Simulation summary

Within r²SCAN, a (11-20) slab of Zr6RhBi2 (P-62m) (top layer 2 Zr, then RhBi2) is found to have a work function of 3.34 eV.